DFT results

Ni2SnPbO6 (R3) by DFT (PBEsol) (remark: doubtful: two programs disagree under PBEsol) → energy relative to the composition-weighted average of NiSnO3 and NiPbO3 in their R-3 forms 65.57 meV/atom